MACE-MPA-0 (machine-learned potential) predicts that ZnB2ZrO6 (space group No. 148) has a lowest zone-center optical phonon frequency (negative if imaginary) of 139.5 cm⁻¹.
PBE+D3 gives trigonal Te (space group P3121) (+2% uniaxial strain along [11-20], other dimensions held) a lowest zone-center optical phonon frequency (negative if imaginary) of 77.84 cm⁻¹.
GGA-PBE gives ordered AlAs0.25P0.75 (space group No. 215) a lowest zone-center optical phonon frequency (negative if imaginary) of 122.4 cm⁻¹.
MACE-MPA-0+D3(BJ) (machine-learned potential) gives In2Al3P2As3 (space group R3m) (at 2 GPa) a lowest zone-center optical phonon frequency (negative if imaginary) of 39.42 cm⁻¹.
GGA-PBEsol gives nickeline (NiAs) (-3% biaxial strain in the (0001) plane) a lowest zone-center optical phonon frequency (negative if imaginary) of 148.2 cm⁻¹.
Stillinger-Weber (force field) predicts that ZnTe (space group No. 181) (remark: doubtful: it relaxed to a cell whose proportions differ from the given one's by over 8%) has a lowest zone-center optical phonon frequency (negative if imaginary) of 58.41 cm⁻¹.
PET-MAD-S 1.6 (machine-learned potential) predicts that WTi2V2C5 (space group R3m) has a lowest zone-center optical phonon frequency (negative if imaginary) of 74.06 cm⁻¹.
SevenNet-l3i5 (machine-learned potential) predicts that SnPbSr2O6 (space group No. 123) has a lowest zone-center optical phonon frequency (negative if imaginary) of -99.09 cm⁻¹.